magnesium palladium telluride MgPd<sub>5</sub>Te (P4/mmm); PET-OMat-S (machine-learned potential); elastic constant C44: 62.91 GPa; Poisson's ratio (Hill average): 0.338; longitudinal speed of sound in a polycrystal: 4.377 km/s; transverse speed of sound in a polycrystal: 2.165 km/s; elastic Debye temperature: 279.4 K
LaAlGe2 (P-3m1); PET-MAD-S 1.6 (machine-learned potential); elastic constant C44: 38.93 GPa; Poisson's ratio (Hill average): 0.286; longitudinal speed of sound in a polycrystal: 4.350 km/s; transverse speed of sound in a polycrystal: 2.380 km/s; elastic Debye temperature: 278.3 K